We ran PBEsol (partly with r²SCAN force constants) + T-matrix and Boltzmann transport on tantalum at a substitutional site (TaGe) in Ge-I (q = +1, Ta relaxed off-site to a vacancy–interstitial-like geometry, no electron–phonon scattering, defect density 1e20 cm⁻³) (remark: the same calculation in r2SCAN missed its lab check on dopants that give free carriers; from a small supercell, whose images affect the defect strongly; the host's gap nearly or wholly closes in this functional; the force constants are rough; sensitive to a small gap between the defect's levels) and found that its mode-averaged phonon-defect scattering rate at ν = 0.5 THz is 0.23 ns⁻¹, its mode-averaged phonon-defect scattering rate at ν = 1 THz is 29 ns⁻¹, its mode-averaged phonon-defect scattering rate at ν = 1.5 THz is 49 ns⁻¹, its mode-averaged phonon-defect scattering rate at ν = 2 THz is 110 ns⁻¹, its mode-averaged phonon-defect scattering rate at ν = 3 THz is 140 ns⁻¹ and its mode-averaged phonon-defect scattering rate at ν = 4 THz is 200 ns⁻¹. We ran r²SCAN + T-matrix and Boltzmann transport on antimony on the zinc site (SbZn) in GaInZnO4 in R3m (ordered configuration, +2 charge state, spin moment 1 μ_B, carrier scattering excluded, defect density 1e20 cm⁻³) (remark: this method missed its lab check on dopants that give free carriers; the defect's scattering is probably a little low; leaves out scattering by the defect's spin or reorientation; the real, disordered material conducts heat much less well) and found that its mode-averaged phonon-defect scattering rate at ν = 0.5 THz is 0.58 ns⁻¹, its mode-averaged phonon-defect scattering rate at ν = 1 THz is 23 ns⁻¹, its mode-averaged phonon-defect scattering rate at ν = 1.5 THz is 340 ns⁻¹, its mode-averaged phonon-defect scattering rate at ν = 2 THz is 160 ns⁻¹, its mode-averaged phonon-defect scattering rate at ν = 3 THz is 68 ns⁻¹ and its mode-averaged phonon-defect scattering rate at ν = 4 THz is 75 ns⁻¹. When manganese on the gallium site (MnGa) in α-Ga2O3 (defect conc. 1E20/cm3, q = +1, 3 unpaired e⁻, excl. free-carrier scattering) is calculated with PBEsol (partly with r²SCAN force constants) + T-matrix and Boltzmann transport (remark: the same calculation in r2SCAN missed its lab check on dopants that give free carriers; the defect's scattering is probably a little low; leaves out scattering by the defect's spin or reorientation), the mode-averaged phonon-defect scattering rate at ν = 1.5 THz is 0.34 ns⁻¹, the mode-averaged phonon-defect scattering rate at ν = 2 THz is 1.3 ns⁻¹, the mode-averaged phonon-defect scattering rate at ν = 3 THz is 13 ns⁻¹, the mode-averaged phonon-defect scattering rate at ν = 4 THz is 36 ns⁻¹, the mode-averaged phonon-defect scattering rate at ν = 6 THz is 35 ns⁻¹ and the mode-averaged phonon-defect scattering rate at ν = 8 THz is 63 ns⁻¹. When copper on the gallium site (CuGa) in zincblende GaSb (N_defect = 1e20 cm^-3, charge state -2, free-carrier scattering omitted) is calculated with PBEsol (partly with r²SCAN force constants) + T-matrix and Boltzmann transport (remark: the same calculation in r2SCAN missed its lab check on dopants that give free carriers; the defect's scattering is probably a little low; the host's gap nearly or wholly closes in this functional), the mode-averaged phonon-defect scattering rate at ν = 0.5 THz is 0.039 ns⁻¹, the mode-averaged phonon-defect scattering rate at ν = 1 THz is 1.2 ns⁻¹, the mode-averaged phonon-defect scattering rate at ν = 1.5 THz is 10 ns⁻¹, the mode-averaged phonon-defect scattering rate at ν = 2 THz is 9.8 ns⁻¹ and the mode-averaged phonon-defect scattering rate at ν = 3 THz is 1.5 ns⁻¹. When bromine at a substitutional site (BrSi) in diamond cubic Si in Fd-3m (q = +2, S = 1/2, n_def = 1 × 10²⁰ cm⁻³, no scattering by free electrons or holes) is calculated with HSE06 (partly with r²SCAN force constants) + T-matrix and Boltzmann transport (remark: the same calculation in r2SCAN missed its lab check on dopants that give free carriers; leaves out scattering by the defect's spin or reorientation; from a small supercell, whose images affect the defect strongly; rough, as an atom is too loosely held to be harmonic), the mode-averaged phonon-defect scattering rate at ν = 1 THz is 1.1 ns⁻¹, the mode-averaged phonon-defect scattering rate at ν = 1.5 THz is 27 ns⁻¹, the mode-averaged phonon-defect scattering rate at ν = 2 THz is 78 ns⁻¹, the mode-averaged phonon-defect scattering rate at ν = 3 THz is 140 ns⁻¹, the mode-averaged phonon-defect scattering rate at ν = 4 THz is 160 ns⁻¹ and the mode-averaged phonon-defect scattering rate at ν = 6 THz is 100 ns⁻¹. We ran HSE06 (partly with r²SCAN force constants) + T-matrix and Boltzmann transport on gadolinium on the indium site (GdIn) in bixbyite In2O3 (In(C2) site, charge q = 0, n_def = 1e20 cm⁻³) (remark: the same calculation in r2SCAN missed its lab check) and found that its mode-averaged phonon-defect scattering rate at ν = 0.5 THz is 0.0057 ns⁻¹, its mode-averaged phonon-defect scattering rate at ν = 1 THz is 0.10 ns⁻¹, its mode-averaged phonon-defect scattering rate at ν = 1.5 THz is 0.69 ns⁻¹, its mode-averaged phonon-defect scattering rate at ν = 2 THz is 3.6 ns⁻¹, its mode-averaged phonon-defect scattering rate at ν = 3 THz is 27 ns⁻¹ and its mode-averaged phonon-defect scattering rate at ν = 4 THz is 24 ns⁻¹. When sodium on the gallium site (NaGa) in hexagonal GaN (defect conc. 1E20/cm3, q = +1, 3 unpaired e⁻, excl. free-carrier scattering) is calculated with HSE06 (partly with r²SCAN force constants) + T-matrix and Boltzmann transport (remark: the same calculation in r2SCAN missed its lab check on dopants that give free carriers; the defect's scattering is probably a little low; leaves out scattering by the defect's spin or reorientation; the change in the bonds probably reaches beyond the atoms calculated; from a small supercell, whose images affect the defect strongly), the mode-averaged phonon-defect scattering rate at ν = 1 THz is 0.48 ns⁻¹, the mode-averaged phonon-defect scattering rate at ν = 1.5 THz is 2.5 ns⁻¹, the mode-averaged phonon-defect scattering rate at ν = 2 THz is 8.5 ns⁻¹, the mode-averaged phonon-defect scattering rate at ν = 3 THz is 55 ns⁻¹, the mode-averaged phonon-defect scattering rate at ν = 4 THz is 140 ns⁻¹ and the mode-averaged phonon-defect scattering rate at ν = 6 THz is 70 ns⁻¹. We ran PBEsol (partly with r²SCAN force constants) + T-matrix and Boltzmann transport on K on Zn's site in wurtzite ZnO in P63mc (charge -1, no free-carrier scattering, 1e20 defects/cm³) (remark: the same calculation in r2SCAN missed its lab check on dopants that give free carriers; the defect's scattering is probably a little low; the longest shear waves are probably too slow) and found that its mode-averaged phonon-defect scattering rate at ν = 0.5 THz is 0.11 ns⁻¹ and its mode-averaged phonon-defect scattering rate at ν = 1 THz is 1.5 ns⁻¹. When the N vacancy in hexagonal InN (N_defect = 1e20 cm^-3, charge state +1, free-carrier scattering omitted) is calculated with PBEsol (partly with r²SCAN force constants) + T-matrix and Boltzmann transport (remark: the same calculation in r2SCAN missed its lab check on dopants that give free carriers; the defect's scattering is probably a little low; the host's gap nearly or wholly closes in this functional; a lower structure may have been missed; this charge state may not be the stable one), the mode-averaged phonon-defect scattering rate at ν = 0.5 THz is 0.055 ns⁻¹, the mode-averaged phonon-defect scattering rate at ν = 1 THz is 1.7 ns⁻¹, the mode-averaged phonon-defect scattering rate at ν = 1.5 THz is 110 ns⁻¹, the mode-averaged phonon-defect scattering rate at ν = 2 THz is 64 ns⁻¹, the mode-averaged phonon-defect scattering rate at ν = 3 THz is 57 ns⁻¹ and the mode-averaged phonon-defect scattering rate at ν = 4 THz is 59 ns⁻¹. We ran r²SCAN + T-matrix and Boltzmann transport on indium on the zinc site (InZn) in zincblende ZnSe (N_defect = 1e20 cm^-3, charge state +1, free-carrier scattering omitted) (remark: this method missed its lab check on dopants that give free carriers; the defect's scattering is probably a little low) and found that its mode-averaged phonon-defect scattering rate at ν = 0.5 THz is 0.019 ns⁻¹, its mode-averaged phonon-defect scattering rate at ν = 1 THz is 0.56 ns⁻¹, its mode-averaged phonon-defect scattering rate at ν = 1.5 THz is 9.7 ns⁻¹, its mode-averaged phonon-defect scattering rate at ν = 2 THz is 34 ns⁻¹ and its mode-averaged phonon-defect scattering rate at ν = 3 THz is 12 ns⁻¹.